First-principles data

| crystal | space group | functional | electronic density of states near the Fermi level (within about 0.4 eV) [states/eV per atom] |
|---|---|---|---|
| ZrNb2N3 (zirconium niobium nitride) | R32 | r²SCAN | 0.330 |